Calculated properties

crystal & space group & system & experimental value & functional & remark & result \\
\hline
B20 PtAl(001) surface & P2_13, no. 198 & 4.9 Å thin film & - & WC & - & density of electronic states g(E) within roughly 0.2 eV on either side of the Fermi level 0.538 states/eV per atom \\
CdAl2SO3 & R-3m, no. 166 & Ag replacing Cd (Ag_Cd), 1 out of 4 & - & PBEsol & doubtful: the moment doesn't fit the electron count, so bands are partly filled on this k-mesh & M_tot per cell 0.693 Bohr magnetons; highest spin magnetic moment among all atomic sites 0.152 Bohr magnetons \\
TaNb2W4Al & P4/mmm, no. 123 & - & - & PBE & - & density of electronic states g(E) within roughly 0.4 eV on either side of the Fermi level 0.869 states/eV per atom \\
In2GaSb3 & P3m1, no. 156 & Mg replacing Ga (Mg_Ga), 1 out of 4 & - & PBEsol & - & substitution energy E_sub 0.0 eV \\
PdNiAu2(110) surface & P4/mmm, no. 123 & 6.2 Å thin film & - & EAM (force field) & - & surface energy γ 1.3 J/m^2 \\
As2O3 & P21/c & sheet, 2 layers & - & PBE+D3(BJ) & - & ionization potential (IP) 6.1 eV \\
LaB6 & Pm-3m, no. 221 & neutral B vacancy (V_B), La-rich case, periodic cell with 28 atoms & - & PBEsol & - & ΔEf 2.9 eV \\
Mg3ZnO4(11-20) surface & R-3m, no. 166 & 7.5 Å thin film & - & HSE06 & - & computed bandgap 2.8 eV \\
MoReSe4 & Cm, no. 8 & 2D sheet, layer count 2 & - & PBE+D3(BJ) & - & electron work function 4.2 eV \\
PtPdSi & I-4m2 & (100) surface, 6.1 Å film & - & PBEsol & - & ⟨dNN⟩ 2.402 Å; vertical distance between the film's topmost and bottommost nuclei 3.990 Å; minimum atomic pair distance r_min 2.392 Å \\
SiSn & Imm2 & (100) surface, 8.4 Å film, hydrogen-capped & - & HSE06 & - & computed bandgap 1.7 eV \\
In3P2Sb(010) surface & Imm2, no. 44 & 19.4 Å thin film & - & RPBE+D3 & - & ionization potential (IP) 4.5 eV \\
TiWO5(100) surface & Pmn2_1, no. 31 & 7.6 Å thin film & - & r2SCAN & - & computed bandgap 2.5 eV \\
MgPb3I8 & P2/m, no. 10 & - & - & PET-OMat-S+D3(BJ) (machine-learned potential) & - & lowest zone-center optical phonon frequency (negative if imaginary) 19.34 cm-1 \\
Sc & Fm-3m & - & Sc (P63/mmc): bulk modulus 56.7 GPa (298 K) & LDA & - & B0 59 GPa \\
theta-Al2O3 & C2/m & (001) surface, 5.5 Å film & - & PBE+D3(BJ) & - & ionization potential (IP) 6.8 eV \\